Crystal  Space group  System  Functional  Remark  Result
(100)-oriented Ni5Ga2Si surface  I4/mmm  9.1 Å thin film  DFT (PBEsol)  -  mean density of states in a window of roughly ±0.2 eV centred on EF 0.753 states/eV per atom
(100)-oriented Ti2RhSi2 surface  P4/mbm  9.1 Å thin film  hybrid DFT (HSE06)  -  mean density of states in a window of roughly ±0.2 eV centred on EF 0.375 states/eV per atom
MoFePtNi  -  (100)-oriented slab, around 7 angstroms thick, outermost iron swapped out for manganese  optPBE-vdW  doubtful  mean density of states in a window of roughly ±0.2 eV centred on EF 1.000 states/eV per atom; near-EF spin polarization -14.47 %; highest spin moment of any atom 3.615 μ_B
(101)-oriented NiCu4 surface  I4/mmm  9.9 Å thin film  r2SCAN+rVV10  -  mean density of states in a window of roughly ±0.2 eV centred on EF 0.549 states/eV per atom
IrRhZn4Si2  -  (11-20)-oriented slab, around 8 angstroms thick, outermost iridium swapped out for platinum  HISS  -  mean density of states in a window of roughly ±0.2 eV centred on EF 0.134 states/eV per atom
(110)-oriented GaGe2Sb surface  I-42d  8.4 Å thin film  r2SCAN+SOC  -  mean density of states in a window of roughly ±0.2 eV centred on EF 0.121 states/eV per atom
(100)-oriented YBiSe surface  P4/nmm  6.3 Å thin film  DFT (r2SCAN)  doubtful  mean density of states in a window of roughly ±0.2 eV centred on EF 0.648 states/eV per atom
MgZrSb  I4/mmm  (001) surface, 7.4 Å film  HSE12s+SOC  -  mean density of states in a window of roughly ±0.2 eV centred on EF 0.469 states/eV per atom
(110)-oriented Ba6Mg2In surface  Fmmm  11.2 Å thin film  hybrid DFT (HSE06)  -  mean density of states in a window of roughly ±0.2 eV centred on EF 0.834 states/eV per atom
CrAl  -  (110)-oriented slab, around 11 angstroms thick, outermost aluminum swapped out for zinc  DFT (PBEsol)  doubtful  mean density of states in a window of roughly ±0.2 eV centred on EF 0.718 states/eV per atom; near-EF spin polarization 12.48 %; highest spin moment of any atom 2.715 μ_B
(110)-oriented Pt3Zn2 surface  P4/mmm  6.0 Å thin film  hybrid DFT (HSE06)  doubtful  mean density of states in a window of roughly ±0.2 eV centred on EF 0.389 states/eV per atom
(10-10)-oriented Mg3Pd4Al2 surface  P-3m1  11.3 Å thin film  DFT (r2SCAN)  -  mean density of states in a window of roughly ±0.2 eV centred on EF 0.342 states/eV per atom
(001)-oriented Ag4Cu surface  P4/nmm  19.1 Å thin film  hybrid DFT (HSE06)  -  mean density of states in a window of roughly ±0.2 eV centred on EF 0.235 states/eV per atom
Ti3TaC2N2  R-3m  -  SCAN+rVV10  -  mean density of states in a window of roughly ±0.2 eV centred on EF 0.350 states/eV per atom
(010)-oriented MnP-type tungsten phosphide surface  Pnma  4.8 Å thin film  DFT (PBEsol)  -  mean density of states in a window of roughly ±0.2 eV centred on EF 0.644 states/eV per atom
HfCu2  P6/mmm  -  r2SCAN+rVV10  -  mean density of states in a window of roughly ±0.2 eV centred on EF 0.436 states/eV per atom; average vF 4.895 10⁵ m/s
V2RhPd2  I4/mmm  (101) surface, 8.0 Å film  vdW-DF-cx  -  mean density of states in a window of roughly ±0.2 eV centred on EF 0.945 states/eV per atom; near-EF spin polarization -0.11 %; highest spin moment of any atom 1.525 μ_B
In2Se  Cmcm  (001) surface, 9.0 Å film  DFT (r2SCAN)  -  mean density of states in a window of roughly ±0.2 eV centred on EF 0.336 states/eV per atom
(100)-oriented MnFe3 surface  I4/mmm  3.4 Å thin film  DFT (r2SCAN)  -  mean density of states in a window of roughly ±0.2 eV centred on EF 0.737 states/eV per atom; near-EF spin polarization -60.43 %; highest spin moment of any atom 3.915 μ_B
(11-20)-oriented Cr2ZnC surface  R-3m  4.2 Å thin film  DFT (PBEsol)  -  mean density of states in a window of roughly ±0.2 eV centred on EF 1.056 states/eV per atom; near-EF spin polarization 25.35 %; highest spin moment of any atom 1.340 μ_B
(110)-oriented MgHf2Ir3 surface  P4/mmm  6.7 Å thin film  DFT (r2SCAN)  doubtful  mean density of states in a window of roughly ±0.2 eV centred on EF 0.547 states/eV per atom
NbMo2Al8  -  (100)-oriented slab, thickness ≈ 14 Å, indices referred to the ordered cell, Cu substituted for the outermost Al  rev-vdW-DF2  -  mean density of states in a window of roughly ±0.2 eV centred on EF 0.450 states/eV per atom
(101)-oriented Ta5W4Cu surface  P4/mmm  12.6 Å thin film  SG4  -  mean density of states in a window of roughly ±0.2 eV centred on EF 0.857 states/eV per atom
Ca4Mg3  R-3  (10-10) surface, 8.6 Å film  hybrid DFT (HSE06)  -  mean density of states in a window of roughly ±0.2 eV centred on EF 0.710 states/eV per atom